HSE06-D3(BJ)//r²SCAN+rVV10 run on otherwise H-covered Si0.75Ge0.25(001)-2×1, strained to the lattice of Si (−1.0%), reaction Si2H6(g) → SiH3* + SiH3* (dissociative adsorption) at the two atoms of one dimer (bare Si and bare Si), 2.36 nm² cell (remark: not checked against measurements; one random arrangement of the alloy) finished: pre-reaction adsorption energy, negative when bound = -0.64 eV, E_rxn (product vs. separated reactants) = -2.85 eV